DFT results

## In$_2$O$_3$ with an amorphous structure, In atom (bonded to 5 O at 2.02 to 2.23 Å), defect-free, quenched sample 4
r2SCAN with semicore states results
remark: such values missed their lab check, which had only other elements; a learned potential made the glass
¹¹⁵In quadrupolar coupling constant C_Q: -243 MHz

## Ru (0001), bare, reaction Ru(tmm)(CO)3 → Ru(tmm)(CO)2* + CO* (Ru(tmm)(CO)3 = tricarbonyl(trimethylenemethane)ruthenium) at a full inhibitor layer of hexanethiol (bound by HexSH → C6H13S* + ½ H2; 5.7 per nm²), 1.57 nm² cell
optB88-vdW//r2SCAN+rVV10 results
remark: not checked against measurements; a spectator ligand has slipped on or left its metal; the inhibitors move aside, over an unknown barrier
reaction energy before product desorption, relative to the separated reactants: 1.64 eV